Simulation summary

## O6TeW (P4/mbm)
HSE06@PBE results
calculated bandgap: 1.97 eV

## BC2N (P2221), at 6 GPa
GGA-PBE results
remark: without LO-TO splitting
highest-frequency Γ mode without LO–TO splitting: 1244 cm^-1

## ordered Ga0.5Al0.5Sb (P-4m2)
r2SCAN meta-GGA results
average volume per atom: 29.2 Å3/atom

## In6Se7 (P21/m)
GGA-PBE results
remark: doubtful: it includes the strain energy of another functional's geometry
formation energy per atom: -0.48 eV per atom